At the PBE level, CsLuO8S2 in C2/m, no. 12 shows a shortest Cs–neighbor distance in the first coordination shell of 3.307 Å and a longest Cs–neighbour distance in the first coordination sphere of 3.623 Å.